Calculated properties

Calculations on the initial uptake of MoF6 with no inhibitor on bare Mo(110) versus bare amorphous HfO2 (precursor at 10 Pa) with transition-state theory on r2SCAN+rVV10 (no better than guessing on published processes) (remark: this method missed its lab check on sticking probabilities; first steps on ideal surfaces, not a film's selectivity; one patch of a glass that a learned potential made; this approach missed its lab check on selectivity; uptake on Mo(110) may be too high; uptake on bare HfO2 may be too high) yield a log10(r(Mo(110))/r(bare HfO2)) at 250 °C of 0.0, a log10(r(Mo(110))/r(bare HfO2)) at 400 °C of 0.0 and a log10(r(Mo(110))/r(bare HfO2)) at 550 °C of 0.0.